## (110)-oriented CuSn₄ surface (space group Ccce), 8.3 Å slab
PBE results
remark: doubtful: it includes the strain energy of another functional's geometry
surface energy: 0.39 J/m2

## (001)-oriented Cu₂GaAlO₄ surface (space group Pnnm), 5.8 Å slab
PBE results
ionization energy: 4.77 eV

## gamma-LiAlO₂, substitutional N impurity at the O site (N_O), 12.5% N-doped
PBE+D3 results
net spin moment of the cell: 1 μB
largest spin moment on one atom: 0.914 μB

## VNiSi (space group F-43m)
PET-OMat-S (machine-learned potential) results
remark: without LO-TO splitting
highest zone-center phonon frequency: 334 cm-1